Simulation summary

According to r2SCAN, Cu4 In9 Y11 (Cmmm, No. 65) has a mean Bader charge (Y) of 1.49 e, a mean Bader charge (Cu) of -1.36 e and a mean Bader charge (In) of -1.21 e. At the r2SCAN+U level, Cr1 Cu1 F5 (C2/c, No. 15) shows a mean Bader charge (Cu) of 1.51 e, a mean Bader charge (Cr) of 2.10 e and a mean Bader charge (F) of -0.72 e. According to r2SCAN+rVV10, Pa1 S6 Tl2 Y2 (C2/m, No. 12) has a mean Bader charge (Tl) of 0.64 e, a mean Bader charge (Y) of 2.02 e, a mean Bader charge (Pa) of 2.23 e and a mean Bader charge (S) of -1.26 e. According to r2SCAN, Bi1 Mg1 O5 Ta1 (Pbca, No. 61) has a mean Bader charge (Bi) of 1.94 e, a mean Bader charge (Mg) of 1.77 e, a mean Bader charge (Ta) of 3.00 e and a mean Bader charge (O) of -1.34 e. At the r2SCAN+rVV10 level, K1 S3 Si1 Tl1 (C2/m, No. 12) shows a mean Bader charge (K) of 0.85 e, a mean Bader charge (Tl) of 0.61 e, a mean Bader charge (Si) of 2.68 e and a mean Bader charge (S) of -1.38 e. According to r2SCAN, Co1 La6 Rh2 (P21/c, No. 14) has a mean Bader charge (La) of 0.88 e, a mean Bader charge (Co) of -1.50 e and a mean Bader charge (Rh) of -1.88 e. According to r2SCAN, Al1 S8 Zr4 (F-43m, No. 216) has a mean Bader charge (Al) of 2.32 e, a mean Bader charge (Zr) of 2.00 e and a mean Bader charge (S) of -1.29 e. At the r2SCAN+rVV10 level, C11H17NO4 (Cc, No. 9) shows a mean Bader charge (C) of 0.42 e, a mean Bader charge (H) of 0.09 e, a mean Bader charge (O) of -1.23 e and a mean Bader charge (N) of -1.31 e. At the r2SCAN level, Ba2 Co1 H6 Li1 (P-3m1, No. 164) shows a mean Bader charge (Li) of 0.85 e, a mean Bader charge (Ba) of 1.36 e, a mean Bader charge (Co) of 0.33 e and a mean Bader charge (H) of -0.65 e. According to r2SCAN+rVV10, Ba2 Br1 Sn1 (C2/m, No. 12) has a mean Bader charge (Ba) of 1.26 e, a mean Bader charge (Sn) of -1.62 e and a mean Bader charge (Br) of -0.89 e. According to r2SCAN+rVV10, Ba4 Bi5 Pt2 (P2/m, No. 10) has a mean Bader charge (Ba) of 1.28 e, a mean Bader charge (Pt) of -1.05 e and a mean Bader charge (Bi) of -0.60 e. According to r2SCAN, In1 Pd2 Si1 Sr1 (P4/nmm, No. 129) has a mean Bader charge (Sr) of 1.42 e, a mean Bader charge (Pd) of -0.93 e, a mean Bader charge (In) of 0.14 e and a mean Bader charge (Si) of 0.30 e. At the r2SCAN level, Mg3 Pt1 Y1 (P21/m, No. 11) shows a mean Bader charge (Y) of 1.58 e, a mean Bader charge (Mg) of 0.74 e and a mean Bader charge (Pt) of -3.80 e. At the r2SCAN level, La4 Rh3 (R-3m, No. 166) shows a mean Bader charge (La) of 1.24 e and a mean Bader charge (Rh) of -1.65 e. At the r2SCAN level, Al1 Ga3 Sr2 (P-6m2, No. 187) shows a mean Bader charge (Sr) of 1.38 e, a mean Bader charge (Ga) of -1.14 e and a mean Bader charge (Al) of 0.67 e. According to r2SCAN+rVV10, simple cubic Sb has a mean Bader charge (Sb) of 0.00 e.